First-principles data

## CrKS4Sn (Pm)
DFT-r2SCAN results
absolute value of the spin moment μS at the Cr site (SOC included): 2.78 μ_B

## Ga2In3Mg (C2/m)
DFT-r2SCAN results
spectral extent of optical hyperbolicity: 0.00 eV
absorptive part ε2 of the interband dielectric function averaged from 800 to 2500 nm: 95

## Li2CrVO4 (P2/m)
r²SCAN+U shifted to the HSE06 gap results
theoretical absorption onset energy minus bandgap: 0.54 eV
direct absorption onset at α = 10 μm⁻¹: 3.05 eV
direct absorption coefficient at 589 nm: 0.00 per μm
ideal solar cell efficiency for a 0.5 μm thick absorber with direct absorption only: 3.0 %

## Sr2CoIrO6 (P-1)
r²SCAN+U results
mass density: 7.04 g/cm3

## CeLi3Se3 (R-3)
DFT-r2SCAN results
E_above_hull: 7 meV/atom
crystal binding energy relative to isolated atoms: 4.03 eV/atom
mass density: 3.98 g/cm3

## Al2Ba2Sn2Sr (Immm)
DFT-r2SCAN results
remark: metallic, and in good metals electrons carry most of the heat
ratio of bulk to shear moduli (K/G): 1.54
P-wave velocity VP: 3.74 km s⁻¹
speed of sound (transverse waves): 2.20 km s⁻¹
average sound speed v_avg: 2.44 km s⁻¹
ΘD: 223 K
minimum phonon thermal conductivity: 0.43 W/m·K

## C3H6MnN4O4 (Pca21)
r²SCAN+rVV10 results
valence-band separation Ev1 − Ev2 within the VBM spin channel: 0.00 eV

## CaS3O10 (P21/c)
DFT-r2SCAN results
Ca-site Vzz: 1.24 ×10²¹ V/m²
EFG asymmetry (Ca): 0.45
Ca NQCC (absolute value): 1.22 MHz
highest Ca NQR frequency: 0.256 MHz

## GeLa2Pd5 (I4mm)
DFT-r2SCAN results
L* (CIELAB colour): 76
CIE a*: -2
b*: 7
CIELAB chroma C*: 7

## AgMgSc (I4mm)
DFT-r2SCAN results
ε2^inter(0.5 eV): 22
ε2^inter(0.75 eV): 32
ε2^inter(1 eV): 33
ε2^inter(1.25 eV): 18
ε2^inter(1.5 eV): 10
ε2^inter(2 eV): 10

## Nd3O7Sb (Cmcm)
DFT-HSE06 results
remark: 4f levels left out
theoretical smallest valence-to-conduction band separation at the same k-point: 4.74 eV
theoretical band gap including spin-orbit coupling: 4.44 eV
theoretical lowest direct energy gap with spin–orbit effects: 4.73 eV

## In6Sr5 (P-6m2)
DFT-r2SCAN results
strontium 4d density of states at the Fermi energy per eV per strontium atom: 0.39
indium 5s density of states at the Fermi energy per eV per indium atom: 0.035
indium 5p density of states at the Fermi energy per eV per indium atom: 0.44

## Al4CaCu (Cmcm)
DFT-r2SCAN results
Ca-site Vzz: 1.85 ×10²¹ V/m²
EFG asymmetry (Ca): 0.04
Ca NQCC (absolute value): 1.82 MHz
highest Ca NQR frequency: 0.391 MHz
Cu-site Vzz: 0.77 ×10²¹ V/m²
EFG asymmetry (Cu): 0.64

## AlCu2MnTe4 (I-42m)
r²SCAN+rVV10 results
theoretical band gap of the insulating spin channel: 1.39 eV

## HgAu2O4 (I41/a)
DFT-r2SCAN results
in-plane (ab) hole effective mass: 2.1 m0
mh* (∥ c): 1.5 m0

## MgPd9Sb2 (P4/mmm)
DFT-r2SCAN results
Sb NQCC (absolute value): 6.59 MHz
highest Sb NQR frequency: 1.98 MHz